DFT results

SrPb5Te6 (C2/m), +4.5% biaxial strain in the (010) plane, other dimensions held; DFT (PBEsol); E(ε) − E(0): 38.44 meV/atom; mean in-plane stress (negative in compression): 3.615 GPa
Pb5SnS2Te4 (Pm), -3.6% biaxial strain in the (100) plane; PET-OMAD-S (machine-learned potential); E(ε) − E(0): 14.18 meV/atom; mean in-plane stress (negative in compression): -2.188 GPa
Cd3HgSb4As4 (R3m), +1.5% biaxial strain in the (0001) plane; AM05 (remark: doubtful); E(ε) − E(0): 2.489 meV/atom
Ge2SiN4 (Imma, #74), biaxially strained by -0.75% in the (001) plane; DFT (r2SCAN); E(ε) − E(0): 1.602 meV/atom; mean in-plane stress (negative in compression): -3.714 GPa
Zn2Ga3AlO8 (R-3m, #166), biaxially strained by -1.5% in the (0001) plane; DFT (PBEsol); E(ε) − E(0): 5.769 meV/atom; mean in-plane stress (negative in compression): -6.199 GPa
Zr3NiO (Cmcm, #63), biaxially strained by -1% in the (001) plane; MACE-MPA-0 (machine-learned potential); E(ε) − E(0): 2.028 meV/atom; mean in-plane stress (negative in compression): -1.973 GPa
4H-zinc sulphide, uniaxial strain ∥ [11-20]: -2.4%; DFT-LDA; E(ε) − E(0): 3.372 meV/atom; uniaxial stress (+ tensile, − compressive): -2.373 GPa
InAl2NAs2 (Imm2, #44), biaxially strained by -0.75% in the (100) plane; BLYP; E(ε) − E(0): 1.160 meV/atom; mean in-plane stress (negative in compression): -1.207 GPa